First-principles data

Formula	Space group	System	Functional	Remark	Result
tetragonal Ag3Ca5	I4/mcm	at the r2SCAN equilibrium geometry	r2SCAN	-	ballistic-limit conductance per cross-sectional area, current crossing the (001) plane 0.329 ×10¹⁵ S/m²; ballistic-limit conductance per cross-sectional area, current crossing the (100) plane 0.369 ×10¹⁵ S/m²; ballistic-limit conductance per cross-sectional area, current crossing the (110) plane 0.369 ×10¹⁵ S/m²; ballistic-limit conductance per cross-sectional area, current crossing the (101) plane 0.363 ×10¹⁵ S/m²; ballistic-limit conductance per cross-sectional area, current crossing the (111) plane 0.367 ×10¹⁵ S/m²
orthorhombic Pt2MgCa2	Immm	r2SCAN-optimized geometry with lattice parameters a < b < c	r²SCAN+SOC	-	ballistic-limit conductance per cross-sectional area, current crossing the (001) plane 0.361 ×10¹⁵ S/m²; ballistic-limit conductance per cross-sectional area, current crossing the (100) plane 0.494 ×10¹⁵ S/m²; ballistic-limit conductance per cross-sectional area, current crossing the (010) plane 0.516 ×10¹⁵ S/m²; ballistic-limit conductance per cross-sectional area, current crossing the (110) plane 0.511 ×10¹⁵ S/m²; ballistic-limit conductance per cross-sectional area, current crossing the (101) plane 0.496 ×10¹⁵ S/m²; ballistic-limit conductance per cross-sectional area, current crossing the (011) plane 0.487 ×10¹⁵ S/m²
tetragonal Ga5Pd	I4/mcm	at the r2SCAN equilibrium geometry	HSE06	-	ballistic-limit conductance per cross-sectional area, current crossing the (001) plane 0.541 ×10¹⁵ S/m²; ballistic-limit conductance per cross-sectional area, current crossing the (100) plane 0.284 ×10¹⁵ S/m²; ballistic-limit conductance per cross-sectional area, current crossing the (110) plane 0.275 ×10¹⁵ S/m²; ballistic-limit conductance per cross-sectional area, current crossing the (101) plane 0.397 ×10¹⁵ S/m²; ballistic-limit conductance per cross-sectional area, current crossing the (111) plane 0.362 ×10¹⁵ S/m²
A15 Mo3Ge	-	-	LAK	not checked against measurements	ballistic-limit conductance per cross-sectional area, current crossing the (001) plane 0.825 ×10¹⁵ S/m²; ballistic-limit conductance per cross-sectional area, current crossing the (110) plane 0.788 ×10¹⁵ S/m²; ballistic-limit conductance per cross-sectional area, current crossing the (111) plane 0.788 ×10¹⁵ S/m²; direction-averaged specific Sharvin conductance 0.800 ×10¹⁵ S/m²
orthorhombic AgCa	Cmcm	-	TASK	not checked against measurements	ballistic-limit conductance per cross-sectional area, current crossing the (001) plane 0.627 ×10¹⁵ S/m²; ballistic-limit conductance per cross-sectional area, current crossing the (100) plane 0.431 ×10¹⁵ S/m²; ballistic-limit conductance per cross-sectional area, current crossing the (010) plane 0.481 ×10¹⁵ S/m²; ballistic-limit conductance per cross-sectional area, current crossing the (110) plane 0.454 ×10¹⁵ S/m²; ballistic-limit conductance per cross-sectional area, current crossing the (101) plane 0.577 ×10¹⁵ S/m²; ballistic-limit conductance per cross-sectional area, current crossing the (011) plane 0.621 ×10¹⁵ S/m²
Pt2B	P63/mmc	r2SCAN structure	r²SCAN+SOC	the lattice has imaginary phonons at 295 K in one or more functionals	ballistic-limit conductance per cross-sectional area, current crossing the (0001) plane 0.605 ×10¹⁵ S/m²; ballistic-limit conductance per cross-sectional area, current crossing the (10-10) plane 0.802 ×10¹⁵ S/m²; ballistic-limit conductance per cross-sectional area, current crossing the (11-20) plane 0.836 ×10¹⁵ S/m²; ballistic-limit conductance per cross-sectional area, current crossing the (10-11) plane 0.804 ×10¹⁵ S/m²
B1 yttrium monosulfide	-	-	HSE06	not checked against measurements	ballistic-limit conductance per cross-sectional area, current crossing the (001) plane 0.702 ×10¹⁵ S/m²; ballistic-limit conductance per cross-sectional area, current crossing the (110) plane 0.757 ×10¹⁵ S/m²; ballistic-limit conductance per cross-sectional area, current crossing the (111) plane 0.777 ×10¹⁵ S/m²; direction-averaged specific Sharvin conductance 0.747 ×10¹⁵ S/m²
tetragonal tungsten disilicide	-	at the r2SCAN equilibrium geometry	PBEsol	-	ballistic-limit conductance per cross-sectional area, current crossing the (001) plane 0.150 ×10¹⁵ S/m²; ballistic-limit conductance per cross-sectional area, current crossing the (100) plane 0.135 ×10¹⁵ S/m²; ballistic-limit conductance per cross-sectional area, current crossing the (110) plane 0.138 ×10¹⁵ S/m²; ballistic-limit conductance per cross-sectional area, current crossing the (101) plane 0.156 ×10¹⁵ S/m²; ballistic-limit conductance per cross-sectional area, current crossing the (111) plane 0.148 ×10¹⁵ S/m²
D022 NbPd3	I4/mmm	r2SCAN structure	HSE06	-	ballistic-limit conductance per cross-sectional area, current crossing the (001) plane 0.403 ×10¹⁵ S/m²; ballistic-limit conductance per cross-sectional area, current crossing the (100) plane 0.537 ×10¹⁵ S/m²; ballistic-limit conductance per cross-sectional area, current crossing the (110) plane 0.583 ×10¹⁵ S/m²; ballistic-limit conductance per cross-sectional area, current crossing the (101) plane 0.513 ×10¹⁵ S/m²; ballistic-limit conductance per cross-sectional area, current crossing the (111) plane 0.565 ×10¹⁵ S/m²
tetragonal Ru2BaP2	I4/mmm	at the r2SCAN equilibrium geometry	r2SCAN	-	ballistic-limit conductance per cross-sectional area, current crossing the (001) plane 0.231 ×10¹⁵ S/m²; ballistic-limit conductance per cross-sectional area, current crossing the (100) plane 0.351 ×10¹⁵ S/m²; ballistic-limit conductance per cross-sectional area, current crossing the (110) plane 0.341 ×10¹⁵ S/m²; ballistic-limit conductance per cross-sectional area, current crossing the (101) plane 0.345 ×10¹⁵ S/m²; ballistic-limit conductance per cross-sectional area, current crossing the (111) plane 0.337 ×10¹⁵ S/m²
orthorhombic MgCuAl2	Cmcm	-	r²SCAN+SOC	not checked against measurements	ballistic-limit conductance per cross-sectional area, current crossing the (111) plane 0.649 ×10¹⁵ S/m²; direction-averaged specific Sharvin conductance 0.614 ×10¹⁵ S/m²
orthorhombic Au3K2	Immm	r2SCAN-optimized geometry with lattice parameters a < b < c	r2SCAN	-	ballistic-limit conductance per cross-sectional area, current crossing the (001) plane 0.128 ×10¹⁵ S/m²; ballistic-limit conductance per cross-sectional area, current crossing the (100) plane 0.289 ×10¹⁵ S/m²; ballistic-limit conductance per cross-sectional area, current crossing the (010) plane 0.301 ×10¹⁵ S/m²; ballistic-limit conductance per cross-sectional area, current crossing the (110) plane 0.337 ×10¹⁵ S/m²; ballistic-limit conductance per cross-sectional area, current crossing the (101) plane 0.278 ×10¹⁵ S/m²; ballistic-limit conductance per cross-sectional area, current crossing the (011) plane 0.281 ×10¹⁵ S/m²